Relaxed structures from a DFT study of the Ir2Si-terminated MnP-type IrSi(101) / 7.3 O atoms per nm² / Ir2Si-terminated MnP-type IrSi(101) junction

They can include metastable forms and reference structures, such as a clean host or a free molecule. Learned potentials proposed many of the starting structures, and made any amorphous part.

The stack (Ir72O6Si72), relaxed in r2SCAN under constraints:
150
Lattice="8.978 0 0 -3.537 9.0969 0 0 0 38" pbc="T T F"
Ir 0.856 2.078 6.511
Ir 5.336 2.075 6.5
Ir -0.323 5.111 6.511
Ir 4.157 5.107 6.5
Ir -1.502 8.143 6.511
Ir 2.978 8.139 6.5
Si 7.606 2.957 6.714
Si 6.427 5.989 6.714
Si 5.248 9.022 6.714
Si 3.153 1.226 7.238
Si 1.974 4.258 7.238
Si 0.795 7.29 7.238
Si 5.537 0.408 8.221
Si 4.358 3.44 8.221
Si 3.179 6.472 8.221
Si -0.095 1.709 8.745
Si -1.274 4.741 8.745
Si -2.452 7.773 8.745
Ir 6.655 2.587 8.947
Ir 5.476 5.62 8.947
Ir 4.297 8.652 8.947
Ir 2.175 2.591 8.959
Ir 0.996 5.623 8.959
Ir -0.183 8.656 8.959
Ir 0.958 0.372 10.652
Ir 5.456 0.376 10.664
Ir -0.221 3.405 10.652
Ir 4.277 3.408 10.664
Ir -1.4 6.437 10.652
Ir 3.098 6.441 10.664
Si 3.227 1.255 10.866
Si 2.048 4.287 10.866
Si 0.869 7.319 10.866
Si 6.574 2.556 11.39
Si 5.395 5.588 11.39
Si 4.216 8.62 11.39
Si 0.01 1.732 12.363
Si -1.204 4.788 12.376
Si -2.416 7.789 12.383
Si 1.044 9.093 12.839
Si 3.317 3.017 12.93
Si 2.076 6.091 12.871
Ir 2.352 0.774 13.049
Ir 6.849 0.813 13.103
Ir 1.063 3.918 13.101
Ir 5.563 4.008 13.145
Ir 4.402 6.979 13.139
Ir -0.13 7.065 13.097
Ir 0.04 1.507 14.742
Ir 4.603 1.615 14.69
Ir 3.119 4.915 14.841
Ir -1.313 4.951 14.769
Ir 1.968 7.804 14.879
Ir -2.407 7.861 14.87
Si 6.86 2.629 15.001
Si 5.318 5.641 15.098
Si 4.159 8.588 15.098
Si 2.374 0.958 15.401
Si 0.896 3.831 15.444
Si -0.204 6.992 15.617
Si 3.529 3.107 16.267
Si 4.605 0.094 16.546
Si 2.209 6.146 16.593
O 6.987 2.766 16.791
Ir 6.412 6.167 17.068
Ir 5.229 8.923 17.106
Ir 1.394 2.215 17.19
Ir 0.112 5.208 17.236
Ir -1.137 8.583 17.275
O 4.656 3.185 17.63
O 5.425 0.65 17.848
Si 6.204 4.021 17.794
Si 8.012 1.863 17.887
O 3.04 6.621 17.925
Si 4.539 7.107 18.406
Si 1.579 4.026 18.74
Si 5.126 1.927 18.815
Si -0.284 6.999 18.801
Si 2.362 1.064 19.162
O 3.041 4.422 19.289
O 3.809 1.629 19.671
Ir 8.053 0.043 19.832
Ir 6.927 2.905 19.794
Ir 5.965 5.659 19.82
Ir 0.58 2.312 20.004
Ir -0.222 4.889 19.961
Ir -1.92 8.174 20.108
Si 3.847 4.956 20.585
Si 2.649 8.189 20.783
Ir 0.57 7.36 20.918
Si 5.082 7.337 21.447
Si 6.994 1.324 21.611
Si 6.006 4.11 21.66
Si 1.754 2.606 22.006
Si 0.643 5.382 22.1
Ir 0.391 0.587 22.221
Ir -0.652 3.356 22.248
Ir 2.869 6.285 22.214
Si -0.903 8.644 22.229
Ir -1.754 6.229 22.261
Ir 4.995 0.431 22.464
Ir 3.871 3.479 22.485
Ir 2.634 1.247 23.942
Ir 0.343 7.22 23.943
Ir 4.862 7.348 23.911
Ir 7.183 1.309 24.027
Ir 6.127 4.144 24.037
Ir 1.518 4.234 24
Si 2.611 8.205 24.141
Si 4.927 2.075 24.227
Si 3.891 5.154 24.215
Si 0.477 0.366 24.687
Si -0.612 3.397 24.743
Si -1.874 6.401 24.684
Si 1.733 2.578 25.693
Si 0.554 5.61 25.693
Si -0.625 8.643 25.693
Si 6.258 0.847 26.218
Si 5.079 3.879 26.218
Si 3.9 6.911 26.218
Ir -0.45 1.729 26.431
Ir 4.03 1.726 26.42
Ir -1.629 4.762 26.431
Ir 2.851 4.758 26.42
Ir -2.808 7.794 26.431
Ir 1.672 7.79 26.42
Ir 1.652 2.546 28.136
Ir 6.131 2.543 28.125
Ir 0.473 5.579 28.136
Ir 4.953 5.575 28.125
Ir -0.706 8.611 28.136
Ir 3.774 8.607 28.125
Si 0.602 0.393 28.338
Si -0.577 3.425 28.338
Si -1.756 6.458 28.338
Si 3.948 1.694 28.863
Si 2.769 4.726 28.863
Si 1.59 7.759 28.863
Si 6.333 0.876 29.845
Si 5.154 3.908 29.845
Si 3.975 6.94 29.845
Si 0.701 2.177 30.37
Si -0.478 5.209 30.37
Si -1.657 8.241 30.37
Ir 4.15 0.027 30.584
Ir 8.629 0.023 30.572
Ir 2.971 3.059 30.584
Ir 7.45 3.056 30.572
Ir 1.792 6.092 30.584
Ir 6.271 6.088 30.572

The stack (Ir71O6Si71), relaxed in r2SCAN under constraints:
148
Lattice="8.978 0 0 -3.537 9.0969 0 0 0 38" pbc="T T F"
Ir 0.856 2.078 6.511
Ir 5.336 2.075 6.5
Ir -0.323 5.111 6.511
Ir 4.157 5.107 6.5
Ir -1.502 8.143 6.511
Ir 2.978 8.139 6.5
Si 7.606 2.957 6.714
Si 6.427 5.989 6.714
Si 5.248 9.022 6.714
Si 3.153 1.226 7.238
Si 1.974 4.258 7.238
Si 0.795 7.29 7.238
Si 5.537 0.408 8.221
Si 4.358 3.44 8.221
Si 3.179 6.472 8.221
Si -0.095 1.709 8.745
Si -1.274 4.741 8.745
Si -2.452 7.773 8.745
Ir 6.655 2.587 8.947
Ir 5.476 5.62 8.947
Ir 4.297 8.652 8.947
Ir 2.175 2.591 8.959
Ir 0.996 5.623 8.959
Ir -0.183 8.656 8.959
Ir 0.958 0.372 10.652
Ir 5.456 0.376 10.664
Ir -0.221 3.405 10.652
Ir 4.277 3.408 10.664
Ir -1.4 6.437 10.652
Ir 3.098 6.441 10.664
Si 3.227 1.255 10.866
Si 2.048 4.287 10.866
Si 0.869 7.319 10.866
Si 6.574 2.556 11.39
Si 5.395 5.588 11.39
Si 4.216 8.62 11.39
Si -0.026 1.744 12.399
Si -1.209 4.758 12.359
Si -2.362 7.804 12.409
Si 4.441 0.017 12.839
Si 3.302 2.999 12.844
Si 2.2 6.081 12.912
Ir -0.039 6.891 13.045
Ir 2.175 0.878 13.14
Ir 6.789 0.955 13.113
Ir 5.631 3.906 13.12
Ir 1.096 3.959 13.073
Ir 4.441 6.925 13.152
Ir 2.066 7.996 14.706
Ir 4.324 1.655 14.784
Ir 3.343 4.55 14.772
Ir -1.162 4.813 14.829
Ir -0.13 1.923 14.872
Ir -2.347 7.563 14.857
Si 4.326 8.688 15.008
Si 6.476 2.56 15.065
Si 5.424 5.502 15.095
Si 0.039 6.931 15.387
Si 1.133 4.01 15.457
Si 2.067 0.804 15.595
Si 2.483 6.222 16.269
Si 4.608 0.06 16.534
Si 3.42 2.977 16.527
Ir 0.078 0.038 17.003
Ir 7.555 3.224 17.008
Ir 6.546 5.714 17.112
Ir 1.224 2.489 17.23
Ir 0.31 5.409 17.195
Ir -0.931 8.069 17.211
O 3.408 6.668 17.535
O 5.632 0.532 17.697
Si 7.133 1.095 17.948
O 4.327 3.133 17.876
Si 4.858 7.147 18.123
Si 5.721 3.822 18.303
Si 1.644 4.245 18.857
Si 1.847 0.334 19.051
Si 0.122 7.332 19.191
O 3.065 4.815 19.321
O 1.665 7.787 19.438
Ir 4.799 9.055 19.748
Ir 7.259 2.798 19.756
Ir 6.059 5.755 19.781
Ir 0.925 2.289 19.931
Ir -0.23 5.12 19.919
O -0.638 8.609 20.216
Si 3.967 5.136 20.621
Si 2.764 8.089 20.575
Si 7.229 1.223 21.528
Si 6.219 4.041 21.495
Si 5.344 7.376 21.458
Si 1.981 2.613 21.936
Si 0.851 5.604 21.901
Si -0.731 8.504 21.997
Ir -0.422 3.377 22.119
Ir 0.66 0.591 22.208
Ir -1.517 6.197 22.183
Ir 2.998 6.481 22.246
Ir 5.214 0.199 22.435
Ir 4.075 3.511 22.383
Ir 2.901 1.224 23.835
Ir 7.403 1.319 23.931
Ir 6.335 4.118 23.93
Ir 1.721 4.262 23.883
Ir 0.551 7.152 23.89
Ir 5.151 7.304 23.874
Si 5.155 2.047 24.076
Si 4.106 5.135 24.135
Si 2.893 8.172 24.131
Si 0.745 0.356 24.616
Si -0.383 3.395 24.617
Si -1.613 6.39 24.609
Si 1.974 2.564 25.602
Si 0.795 5.597 25.602
Si -0.384 8.629 25.602
Si 6.499 0.833 26.127
Si 5.32 3.865 26.127
Si 4.141 6.898 26.127
Ir -0.21 1.716 26.34
Ir 4.27 1.712 26.329
Ir -1.389 4.748 26.34
Ir 3.091 4.744 26.329
Ir -2.568 7.78 26.34
Ir 1.912 7.777 26.329
Ir 1.892 2.533 28.045
Ir 6.372 2.529 28.033
Ir 0.713 5.565 28.045
Ir 5.193 5.561 28.033
Ir -0.466 8.597 28.045
Ir 4.014 8.594 28.033
Si 0.843 0.379 28.247
Si -0.336 3.412 28.247
Si -1.515 6.444 28.247
Si 4.189 1.68 28.772
Si 3.01 4.713 28.772
Si 1.831 7.745 28.772
Si 6.573 0.862 29.754
Si 5.394 3.894 29.754
Si 4.215 6.927 29.754
Si 0.941 2.163 30.279
Si -0.238 5.195 30.279
Si -1.417 8.228 30.279
Ir 4.39 0.013 30.492
Ir 8.87 0.01 30.481
Ir 3.211 3.046 30.492
Ir 7.691 3.042 30.481
Ir 2.032 6.078 30.492
Ir 6.512 6.074 30.481

The stack (Ir71O6Si71), relaxed in r2SCAN under constraints:
148
Lattice="8.978 0 0 -3.537 9.0969 0 0 0 38" pbc="T T F"
Ir 0.856 2.078 6.511
Ir 5.336 2.075 6.5
Ir -0.323 5.111 6.511
Ir 4.157 5.107 6.5
Ir -1.502 8.143 6.511
Ir 2.978 8.139 6.5
Si 7.606 2.957 6.714
Si 6.427 5.989 6.714
Si 5.248 9.022 6.714
Si 3.153 1.226 7.238
Si 1.974 4.258 7.238
Si 0.795 7.29 7.238
Si 5.537 0.408 8.221
Si 4.358 3.44 8.221
Si 3.179 6.472 8.221
Si -0.095 1.709 8.745
Si -1.274 4.741 8.745
Si -2.452 7.773 8.745
Ir 6.655 2.587 8.947
Ir 5.476 5.62 8.947
Ir 4.297 8.652 8.947
Ir 2.175 2.591 8.959
Ir 0.996 5.623 8.959
Ir -0.183 8.656 8.959
Ir 0.958 0.372 10.652
Ir 5.456 0.376 10.664
Ir -0.221 3.405 10.652
Ir 4.277 3.408 10.664
Ir -1.4 6.437 10.652
Ir 3.098 6.441 10.664
Si 3.227 1.255 10.866
Si 2.048 4.287 10.866
Si 0.869 7.319 10.866
Si 6.574 2.556 11.39
Si 5.395 5.588 11.39
Si 4.216 8.62 11.39
Si -0.039 1.741 12.389
Si -1.19 4.767 12.355
Si -2.337 7.822 12.426
Si 3.316 3.005 12.839
Si 4.418 0.045 12.87
Si 2.214 6.048 12.924
Ir 6.801 0.929 13.093
Ir 1.088 3.9 13.07
Ir 5.634 3.908 13.117
Ir -0.021 6.905 13.053
Ir 4.473 6.97 13.143
Ir 2.128 0.928 13.162
Ir 3.349 4.663 14.622
Ir 4.342 1.686 14.692
Ir 2.059 7.981 14.708
Ir -1.136 4.826 14.801
Ir -0.155 1.896 14.859
Ir -2.309 7.568 14.884
Si 6.47 2.579 15.028
Si 4.304 8.682 15.001
Si 5.467 5.496 15.094
Si 0.031 6.95 15.428
Si 1.303 3.907 15.47
Si 2.18 0.962 15.679
Si 2.446 6.177 16.231
Si 4.648 0.136 16.49
Ir -3.472 9.057 16.937
Ir 7.554 3.203 16.95
Ir 6.552 5.691 17.128
Ir 0.344 5.345 17.17
Ir -0.903 8.154 17.223
Ir 1.041 2.435 17.279
O 3.373 6.573 17.499
O 5.683 0.541 17.68
Si 7.207 1.083 17.913
Si 4.835 7.083 17.974
Si 2.183 1.028 18.847
Si 6.476 3.899 18.783
Si 1.586 4.125 18.844
Si 0.441 7.069 18.925
O 3.622 1.693 19.23
O 3.098 4.553 19.195
O 1.872 7.622 19.399
O 5.86 2.609 19.558
Ir 4.873 8.97 19.726
Ir 5.983 5.922 19.833
Ir -0.312 5.032 19.901
Ir -1.389 8.064 19.933
Ir 0.522 2.396 20.058
Si 4.606 2.022 20.458
Si 3.894 5.062 20.52
Si 2.747 8.191 20.646
Si 7.589 1.374 21.491
Si 5.051 7.331 21.522
Si 6.227 4.325 21.608
Si 0.747 5.596 21.947
Si -0.331 8.669 21.92
Si 1.809 2.619 22.005
Ir 0.867 0.294 22.084
Ir 5.309 0.634 22.143
Ir 4.073 3.447 22.247
Ir 2.961 6.35 22.241
Ir -1.572 6.46 22.193
Ir -0.668 3.552 22.256
Ir 2.91 1.229 23.884
Ir 7.494 1.177 23.886
Ir 1.694 4.268 23.885
Ir 5.081 7.305 23.926
Ir 0.573 7.355 23.854
Ir 6.164 4.435 23.975
Si 5.261 2.177 24.145
Si 2.835 8.188 24.1
Si 3.943 5.18 24.173
Si 0.756 0.409 24.596
Si -0.482 3.432 24.646
Si -1.587 6.5 24.642
Si 1.94 2.625 25.619
Si 0.761 5.658 25.619
Si -0.418 8.69 25.619
Si 6.465 0.894 26.143
Si 5.286 3.926 26.143
Si 4.107 6.959 26.143
Ir 4.237 1.773 26.345
Ir 3.058 4.805 26.345
Ir 1.879 7.838 26.345
Ir -0.243 1.777 26.357
Ir -1.422 4.809 26.357
Ir -2.601 7.841 26.357
Ir 1.859 2.594 28.062
Ir 6.339 2.59 28.05
Ir 0.68 5.626 28.062
Ir 5.16 5.622 28.05
Ir -0.499 8.658 28.062
Ir 3.981 8.655 28.05
Si 0.809 0.44 28.264
Si -0.37 3.473 28.264
Si -1.549 6.505 28.264
Si 4.156 1.741 28.788
Si 2.977 4.774 28.788
Si 1.798 7.806 28.788
Si 6.54 0.923 29.771
Si 5.361 3.955 29.771
Si 4.182 6.988 29.771
Si 0.908 2.224 30.295
Si -0.271 5.256 30.295
Si -1.45 8.289 30.295
Ir 4.357 0.074 30.509
Ir 8.836 0.071 30.498
Ir 3.178 3.107 30.509
Ir 7.657 3.103 30.498
Ir 1.999 6.139 30.509
Ir 6.478 6.135 30.498

The stack (Ir71O6Si71), relaxed in r2SCAN under constraints:
148
Lattice="8.978 0 0 -3.537 9.0969 0 0 0 38" pbc="T T F"
Ir 0.856 2.078 6.511
Ir 5.336 2.075 6.5
Ir -0.323 5.111 6.511
Ir 4.157 5.107 6.5
Ir -1.502 8.143 6.511
Ir 2.978 8.139 6.5
Si 7.606 2.957 6.714
Si 6.427 5.989 6.714
Si 5.248 9.022 6.714
Si 3.153 1.226 7.238
Si 1.974 4.258 7.238
Si 0.795 7.29 7.238
Si 5.537 0.408 8.221
Si 4.358 3.44 8.221
Si 3.179 6.472 8.221
Si -0.095 1.709 8.745
Si -1.274 4.741 8.745
Si -2.452 7.773 8.745
Ir 6.655 2.587 8.947
Ir 5.476 5.62 8.947
Ir 4.297 8.652 8.947
Ir 2.175 2.591 8.959
Ir 0.996 5.623 8.959
Ir -0.183 8.656 8.959
Ir 0.958 0.372 10.652
Ir 5.456 0.376 10.664
Ir -0.221 3.405 10.652
Ir 4.277 3.408 10.664
Ir -1.4 6.437 10.652
Ir 3.098 6.441 10.664
Si 3.227 1.255 10.866
Si 2.048 4.287 10.866
Si 0.869 7.319 10.866
Si 6.574 2.556 11.39
Si 5.395 5.588 11.39
Si 4.216 8.62 11.39
Si -1.235 4.767 12.348
Si 0.001 1.752 12.38
Si -2.35 7.798 12.374
Si 2.191 6.075 12.834
Si 4.508 0.001 12.928
Si 3.243 3.021 12.866
Ir 2.252 0.825 13.138
Ir 1.039 4.007 13.064
Ir 5.567 3.956 13.122
Ir -0.025 6.918 13.058
Ir 4.486 6.912 13.105
Ir 6.762 0.911 13.157
Ir -0.118 1.875 14.773
Ir 4.274 1.868 14.834
Ir -1.217 4.845 14.796
Ir 3.166 4.763 14.788
Ir -2.305 7.6 14.811
Ir 2.212 7.622 14.752
Si 6.508 2.785 15.031
Si 4.502 8.589 14.973
Si 5.334 5.562 15.085
Si 0.041 6.864 15.433
Si 0.982 3.967 15.465
Si 2.037 0.814 15.551
Ir 6.587 0.815 16.239
Si 0.957 9.079 16.277
Si 3.258 3.123 16.508
Si 2.266 6.072 16.548
Ir 6.443 5.893 17.071
Ir 1.142 2.375 17.224
Ir 7.359 3.297 17.203
Ir -0.969 8.106 17.171
Ir 0.145 5.333 17.302
Ir 5.436 8.889 17.272
O 4.115 3.516 17.825
O 3.13 6.543 17.825
Si 4.644 6.987 18.156
Si 5.542 4.097 18.27
Si 7.569 1.292 18.358
Si 2.553 0.92 18.613
Si 0.035 7.053 19.104
O 4.077 1.264 19.162
Si 1.104 3.89 19.157
O 1.42 7.849 19.492
O 2.529 4.541 19.567
O 6.619 0.852 19.755
Ir 0.729 1.683 19.898
Ir 5.636 5.804 19.912
Ir -1.929 8.214 19.891
Ir -0.712 5.041 19.975
Si 5.003 0.279 20.079
Si 3.614 4.905 20.695
Si 7.13 1.034 21.504
Si 6.226 4.1 21.575
Si 4.641 7.236 21.578
Si 1.72 2.362 21.943
Si -0.75 8.583 21.933
Si 0.345 5.396 22.039
Ir 0.321 0.168 22.13
Ir -0.678 3.005 22.122
Ir -1.939 6.482 22.193
Ir 4.979 0.328 22.35
Ir 3.884 3.266 22.358
Ir 2.596 6.234 22.438
Ir 2.618 1.06 23.888
Ir 1.432 4.005 23.872
Ir 6.049 4.144 23.939
Ir 0.241 7.184 23.883
Ir 7.167 1.022 23.98
Ir 4.781 7.195 23.976
Si 3.764 4.977 24.122
Si 2.528 8.023 24.132
Si 4.971 1.978 24.171
Si 0.474 0.223 24.641
Si -0.716 3.232 24.612
Si -1.897 6.295 24.636
Si 1.681 2.436 25.634
Si 0.502 5.469 25.634
Si -0.677 8.501 25.634
Si 6.206 0.705 26.159
Si 5.027 3.737 26.159
Si 3.848 6.77 26.159
Ir -0.502 1.588 26.373
Ir 3.977 1.584 26.361
Ir -1.681 4.62 26.373
Ir 2.798 4.616 26.361
Ir 1.619 7.649 26.361
Ir -2.86 7.652 26.373
Ir 1.6 2.405 28.077
Ir 6.079 2.401 28.066
Ir 0.421 5.437 28.077
Ir 4.9 5.434 28.066
Ir -0.758 8.47 28.077
Ir 3.721 8.466 28.066
Si 0.55 0.251 28.279
Si -0.629 3.284 28.279
Si -1.808 6.316 28.279
Si 3.896 1.552 28.804
Si 2.717 4.585 28.804
Si 1.538 7.617 28.804
Si 6.281 0.734 29.787
Si 5.102 3.766 29.787
Si 3.923 6.799 29.787
Si 0.649 2.035 30.311
Si -0.53 5.067 30.311
Si -1.709 8.1 30.311
Ir 2.919 2.918 30.525
Ir 7.398 2.914 30.513
Ir 1.74 5.95 30.525
Ir 6.219 5.946 30.513
Ir 0.561 8.982 30.525
Ir 5.04 8.979 30.513

The stack (Ir71O6Si71), relaxed in r2SCAN under constraints:
148
Lattice="8.978 0 0 -3.537 9.0969 0 0 0 38" pbc="T T F"
Ir 0.856 2.078 6.511
Ir 5.336 2.075 6.5
Ir -0.323 5.111 6.511
Ir 4.157 5.107 6.5
Ir -1.502 8.143 6.511
Ir 2.978 8.139 6.5
Si 7.606 2.957 6.714
Si 6.427 5.989 6.714
Si 5.248 9.022 6.714
Si 3.153 1.226 7.238
Si 1.974 4.258 7.238
Si 0.795 7.29 7.238
Si 5.537 0.408 8.221
Si 4.358 3.44 8.221
Si 3.179 6.472 8.221
Si -0.095 1.709 8.745
Si -1.274 4.741 8.745
Si -2.452 7.773 8.745
Ir 6.655 2.587 8.947
Ir 5.476 5.62 8.947
Ir 4.297 8.652 8.947
Ir 2.175 2.591 8.959
Ir 0.996 5.623 8.959
Ir -0.183 8.656 8.959
Ir 0.958 0.372 10.652
Ir 5.456 0.376 10.664
Ir -0.221 3.405 10.652
Ir 4.277 3.408 10.664
Ir -1.4 6.437 10.652
Ir 3.098 6.441 10.664
Si 3.227 1.255 10.866
Si 2.048 4.287 10.866
Si 0.869 7.319 10.866
Si 6.574 2.556 11.39
Si 5.395 5.588 11.39
Si 4.216 8.62 11.39
Si 0.02 1.749 12.375
Si -1.205 4.788 12.377
Si -2.397 7.783 12.368
Si 4.511 0.012 12.818
Si 3.27 2.982 12.864
Si 2.158 6.097 12.937
Ir 2.296 0.803 13.125
Ir 6.825 0.925 13.092
Ir 1.016 3.974 13.109
Ir 5.602 3.951 13.114
Ir 4.402 6.9 13.13
Ir -0.045 6.954 13.086
Ir 3.267 4.55 14.737
Ir 0.03 1.64 14.805
Ir 4.493 1.616 14.819
Si 6.727 2.697 14.85
Ir -1.219 4.983 14.829
Ir -2.448 7.625 14.789
Ir 2.023 8.04 14.754
Si 4.369 8.603 14.995
Si 5.351 5.502 15.108
Si 1.057 3.922 15.505
Si -0.086 7.225 15.547
Si 2.332 0.763 15.562
Si 2.305 6.169 16.231
Si 6.031 0.628 16.378
Si 3.409 2.974 16.477
Ir 7.644 3.164 16.91
Ir 0.164 5.461 17.114
Ir 6.447 5.764 17.129
Ir 8.151 0.413 17.188
Ir 1.25 2.19 17.182
Ir -1.523 8.259 17.263
O 3.284 6.497 17.484
O 4.378 3.331 17.696
Si 4.693 7.168 17.923
Si 5.833 3.669 18.33
Si 1.348 4.089 18.734
Si 0.231 7.288 18.657
Si 2.127 0.872 19.018
O 1.653 7.989 19.01
O 3.65 1.365 19.255
O 2.75 4.604 19.335
O 5.898 2.488 19.532
Ir 4.808 8.804 19.749
Ir -0.478 5.219 19.757
Ir 5.795 5.696 19.754
Ir 0.401 2.252 19.878
Ir -1.569 7.841 19.992
Si 2.633 8.178 20.319
Si 4.664 1.82 20.406
Si 3.656 4.953 20.641
Si 7.558 1.288 21.419
Si 6.103 4.088 21.436
Si 4.932 7.164 21.433
Si 0.627 5.589 21.769
Si 1.685 2.5 21.883
Si -0.437 8.533 21.912
Ir 0.779 0.213 22.057
Ir 5.283 0.365 22.109
Ir -0.713 3.504 22.134
Ir -1.754 6.252 22.114
Ir 2.702 6.602 22.112
Ir 3.994 3.148 22.167
Ir 1.596 4.259 23.729
Ir 2.824 1.095 23.824
Ir 7.421 1.071 23.816
Ir 0.43 7.194 23.8
Ir 4.963 7.198 23.832
Ir 6.04 4.274 23.864
Si 3.828 5.08 23.989
Si 5.169 2.035 24.069
Si 2.73 8.097 24.077
Si 0.668 0.302 24.528
Si -0.583 3.329 24.526
Si -1.728 6.368 24.555
Si 1.834 2.514 25.53
Si 0.655 5.546 25.53
Si -0.524 8.579 25.53
Si 6.359 0.783 26.054
Si 5.18 3.815 26.054
Si 4.001 6.847 26.054
Ir -0.349 1.665 26.268
Ir 4.13 1.661 26.256
Ir -1.528 4.697 26.268
Ir 2.952 4.694 26.256
Ir -2.707 7.73 26.268
Ir 1.773 7.726 26.256
Ir 1.753 2.482 27.973
Ir 6.232 2.479 27.961
Ir 0.574 5.515 27.973
Ir 5.053 5.511 27.961
Ir -0.605 8.547 27.973
Ir 3.874 8.543 27.961
Si 0.703 0.329 28.175
Si -0.476 3.361 28.175
Si -1.655 6.393 28.175
Si 4.049 1.63 28.699
Si 2.87 4.662 28.699
Si 1.691 7.694 28.699
Si 6.434 0.812 29.682
Si 5.255 3.844 29.682
Si 4.076 6.876 29.682
Si 0.802 2.113 30.206
Si -0.377 5.145 30.206
Si -1.556 8.177 30.206
Ir 3.072 2.995 30.42
Ir 7.551 2.991 30.409
Ir 1.893 6.027 30.42
Ir 6.372 6.024 30.409
Ir 0.714 9.06 30.42
Ir 5.193 9.056 30.409

The stack (Ir72O6Si72), relaxed in r2SCAN under constraints:
150
Lattice="8.978 0 0 -3.537 9.0969 0 0 0 38" pbc="T T F"
Ir 0.856 2.078 6.511
Ir 5.336 2.075 6.5
Ir -0.323 5.111 6.511
Ir 4.157 5.107 6.5
Ir -1.502 8.143 6.511
Ir 2.978 8.139 6.5
Si 7.606 2.957 6.714
Si 6.427 5.989 6.714
Si 5.248 9.022 6.714
Si 3.153 1.226 7.238
Si 1.974 4.258 7.238
Si 0.795 7.29 7.238
Si 5.537 0.408 8.221
Si 4.358 3.44 8.221
Si 3.179 6.472 8.221
Si -0.095 1.709 8.745
Si -1.274 4.741 8.745
Si -2.452 7.773 8.745
Ir 6.655 2.587 8.947
Ir 5.476 5.62 8.947
Ir 4.297 8.652 8.947
Ir 2.175 2.591 8.959
Ir 0.996 5.623 8.959
Ir -0.183 8.656 8.959
Ir 0.958 0.372 10.652
Ir 5.456 0.376 10.664
Ir -0.221 3.405 10.652
Ir 4.277 3.408 10.664
Ir -1.4 6.437 10.652
Ir 3.098 6.441 10.664
Si 3.227 1.255 10.866
Si 2.048 4.287 10.866
Si 0.869 7.319 10.866
Si 6.574 2.556 11.39
Si 5.395 5.588 11.39
Si 4.216 8.62 11.39
Si -0.027 1.728 12.359
Si -1.174 4.788 12.386
Si -2.4 7.793 12.399
Si 3.32 3.042 12.821
Si 4.557 0.006 12.93
Si 2.08 6.059 12.86
Ir 2.315 0.819 13.046
Ir 1.104 3.874 13.063
Ir 5.632 3.987 13.089
Ir -0.16 7.04 13.141
Ir 4.428 6.988 13.136
Ir 6.804 0.803 13.157
Ir 4.426 1.895 14.678
Ir -0.039 1.679 14.765
Ir -1.15 4.646 14.801
Ir 3.241 4.754 14.76
Ir 2.078 7.555 14.845
Ir -2.439 7.948 14.888
Si 5.452 5.608 15.036
Si 6.679 2.577 15.072
Si 4.161 8.584 15.142
Si 2.29 0.992 15.406
Si 1.084 3.801 15.443
Si -0.222 6.9 15.624
Si 4.667 0.091 16.216
Si 3.537 3.141 16.464
Si 2.344 6.043 16.597
O 6.752 2.553 16.824
Ir -2.34 6.041 17.03
Ir 5.254 9.074 17.108
Ir 1.437 2.267 17.219
Ir -1.013 8.598 17.229
Ir 0.246 5.079 17.256
O 4.594 3.519 17.626
O 5.503 0.39 17.732
Si 7.046 1.263 17.947
Si 6.175 3.873 17.898
O 3.266 6.441 17.91
Si 4.769 7.067 18.26
Si 1.662 4.024 18.832
Si -0.654 6.771 18.769
Si 4.101 0.088 18.906
O 4.31 1.619 19.453
O 3.213 4.201 19.556
Ir 8.22 0.083 19.772
Ir 7.292 2.814 19.785
Ir 6.141 5.778 19.856
Ir -1.695 8.622 19.94
Ir 1.042 2.129 20.049
Ir -0.088 4.867 20.037
Si 3.295 2.547 20.282
Ir 0.705 7.479 20.619
Si 2.822 8.262 20.659
Si 4.069 5.063 20.809
Si 5.305 7.36 21.439
Si 7.206 1.324 21.643
Si 6.276 4.04 21.55
Si 0.854 5.417 22.115
Ir 0.554 0.474 22.248
Ir 2.947 6.549 22.18
Si -0.739 8.513 22.202
Si 1.861 2.503 22.28
Ir 4.17 3.178 22.343
Ir -0.418 3.295 22.317
Ir -1.444 6.164 22.297
Ir 5.231 0.304 22.493
Ir 5.073 7.235 23.915
Ir 2.855 1.103 23.987
Ir 6.267 4.072 24.014
Ir 1.796 4.226 23.979
Ir 0.566 7.132 24.012
Ir 7.397 1.228 24.054
Si 4.079 5.069 24.184
Si 2.843 8.126 24.223
Si 5.143 1.982 24.272
Si 0.685 0.266 24.725
Si -1.648 6.32 24.701
Si -0.411 3.328 24.758
Si 1.943 2.492 25.715
Si 0.764 5.524 25.715
Si -0.415 8.556 25.715
Si 6.468 0.76 26.24
Si 5.289 3.793 26.24
Si 4.11 6.825 26.24
Ir 4.24 1.639 26.442
Ir 3.061 4.671 26.442
Ir 1.882 7.704 26.442
Ir -0.24 1.643 26.454
Ir -1.419 4.675 26.454
Ir -2.598 7.707 26.454
Ir 6.342 2.456 28.147
Ir 5.163 5.489 28.147
Ir 3.984 8.521 28.147
Ir 1.862 2.46 28.158
Ir 0.683 5.492 28.158
Ir -0.496 8.525 28.158
Si 0.812 0.306 28.36
Si -0.367 3.339 28.36
Si -1.546 6.371 28.36
Si 4.159 1.607 28.885
Si 2.98 4.64 28.885
Si 1.801 7.672 28.885
Si 6.543 0.789 29.868
Si 5.364 3.821 29.868
Si 4.185 6.854 29.868
Si 0.911 2.09 30.392
Si -0.268 5.123 30.392
Si -1.447 8.155 30.392
Ir 3.181 2.973 30.606
Ir 7.66 2.969 30.594
Ir 2.002 6.005 30.606
Ir 6.481 6.001 30.594
Ir 0.823 9.037 30.606
Ir 5.302 9.034 30.594
